DFT results

According to DFT-LDA, CuCo6 (R-3m) (biaxially strained by +2% in the (0001) plane) has a density of states within about 0.2 eV of the Fermi level of 1.080 states/eV per atom, a spin polarisation near the Fermi level of -67.22 % and a largest spin moment on one atom of 1.566 μB. According to vdW-DF-C09, SnGeBi4S8 (C2/m) has an electron effective mass of 0.18 electron masses. According to PBE0, chalcopyrite CuGaTe2 (I-42d) (+0.8% biaxial strain in the (001) plane) has a computed smallest direct gap of 1.691 eV. When unstrained CuGaTe2 (chalcopyrite, I-42d) is measured, the band gap is 1.23 eV. According to rigid-ion Morse (force field), Zr2CaSrO6 (Cmmm) has a shear modulus (Hill average) of 98.66 GPa, a Young's modulus (Hill average) of 247.9 GPa, an energy relative to the P4/mmm structure of -42.49 meV/atom, a Poisson's ratio (Hill average) of 0.257, a longitudinal speed of sound in a polycrystal of 7.835 km/s and a transverse speed of sound in a polycrystal of 4.483 km/s. At the LAK level, NiPt3Si4 (Pm) shows a volume of 15 Å³ per atom. At the DFT (r2SCAN) level, a 2D sheet of titanium(III) oxychloride (TiOCl) (lattice parameters set to VOCl values) shows a density of states within about 0.2 eV of the Fermi level of 0.462 states/eV per atom. At the PET-MAD-S 1.6+D3(BJ) (machine-learned potential) level, ZrPI (P3m1) shows an elastic constant C44 of 10.90 GPa and a Poisson's ratio (Hill average) of 0.225. According to DFT (PBE), NaCl-type gallium arsenide has a bulk modulus of 71 GPa. Experimentally, GaAs (phase not stated) has a bulk modulus of 75.5 GPa (298 K, cubic, from single-crystal elastic constants). At the DFT (PBEsol) level, AlY2ScN4 (P-42m) shows an elastic constant C13 of 128.1 GPa, an elastic constant C33 of 142.3 GPa and an elastic constant C44 of 52.34 GPa. At the DFT (PBE) level, Sn2Ag3Ni3 (Pmm2) shows a volume of 16 Å³ per atom. At the HSE06@PBE level, lithium metaarsenite (LiAsO2) (P3m1) shows a computed smallest direct gap of 3.107 eV. At the DFT (r2SCAN) level, Ti5SiN8 (F-43m) (+2% biaxial strain in the (001) plane) shows a density of 4.234 g/cm³, a mean distance to the nearest neighbour of 1.917 Å, a shortest distance from Ti to its first shell of neighbours of 1.939 Å, a longest distance from Ti to its first shell of neighbours of 2.132 Å and a strain normal to the (001) plane of -1.838 %.